Computed values

[DFT-r2SCAN] BaRh2O6 (space group P-31m): stiffness coefficient c11 = 202 GPa, stiffness coefficient c12 = 121 GPa, stiffness coefficient c13 = 50.7 GPa, stiffness coefficient c33 = 95.7 GPa, stiffness coefficient c44 = 29.6 GPa, stiffness coefficient c15 = 14.2 GPa
[DFT-r2SCAN] Cu2HfTe3 (space group C2/m): stiffness coefficient c11 = 91.1 GPa, stiffness coefficient c12 = 25.5 GPa, stiffness coefficient c13 = 23.5 GPa, stiffness coefficient c22 = 98.7 GPa, stiffness coefficient c23 = 29.8 GPa, stiffness coefficient c33 = 79.0 GPa
[DFT-r2SCAN] AgZn4Ga (space group C2/m, No. 12): stiffness coefficient c44 = 38.2 GPa, stiffness coefficient c55 = 22.2 GPa, stiffness coefficient c66 = 13.6 GPa, stiffness coefficient c15 = -11.9 GPa, stiffness coefficient c25 = 0.0 GPa, stiffness coefficient c35 = -24.4 GPa
[DFT-r2SCAN] SrPtZn (space group P-6m2, No. 187): stiffness coefficient c11 = 121 GPa, stiffness coefficient c12 = 80.6 GPa, stiffness coefficient c13 = 39.9 GPa, stiffness coefficient c33 = 70.8 GPa, stiffness coefficient c44 = 27.4 GPa